Computed values

crystal & symmetry & system & functional & remark & result \\
\hline
ordered AlOI₀.₇₅Br₀.₂₅ & Cm & - & SevenNet-0+D3(BJ) (machine-learned potential) & without LO-TO splitting & maximum zone-center phonon frequency (no LO-TO splitting) 662 1/cm \\
AlBGaInSb₄ & Pm & - & GGA-PBEsol & without LO-TO splitting & maximum zone-center phonon frequency (no LO-TO splitting) 488 1/cm \\
ordered Mg₀.₅Zn₀.₅ & Cmcm & - & DFT-LDA & - & V/N 16.9 Å³ per atom \\
AlHNaP & P6₃mc & at p = 2.5 GPa & GGA-PBEsol & without LO-TO splitting & maximum zone-center phonon frequency (no LO-TO splitting) 1649 1/cm \\
ordered In₀.₂₅Ga₀.₅Al₀.₂₅As & P4̄2m & - & r2SCAN meta-GGA & - & mass per unit volume 4.996 g/cm^3; average nearest-neighbour interatomic distance 2.487 angstrom; length of lattice vector a 5.774 angstrom; unit-cell parameter c 5.790 angstrom; average bond length from As to its 4 closest atoms 2.504 angstrom \\
Pt6AuAs & Fm-3m & - & AM05 & doubtful: it includes the strain energy of another functional's geometry & E_form 0.02 eV per atom \\
Ga4Se3S5 & P1 & -1.2% biaxial strain in the (001) plane & GGA-PBEsol & without LO-TO splitting & maximum zone-center phonon frequency (no LO-TO splitting) 384 1/cm \\
CdO₆SeZr & P312 & - & LAK & - & m_e* 0.37 m_e \\